compound & system & method & d$_{min}$(H_ads···Cl_surf), nonbonded [Å] \\
\hline
pyrrole adsorbed on Si(100)-(2×1), with one Cl on each dimer atom & coverage 0.85 per nm², intact & r²SCAN+rVV10 & 2.86 \\